- Lu<sub>3</sub>SbO<sub>3</sub> (space group C2/m): DFT (PBEsol) d<sub>avg</sub> (Lu site to first-shell neighbours) 2.197 angstrom
- Lu<sub>2</sub>Nb<sub>2</sub>SiO<sub>9</sub> (space group C2/m): DFT (PBEsol) d<sub>avg</sub> (Lu site to first-shell neighbours) 2.373 angstrom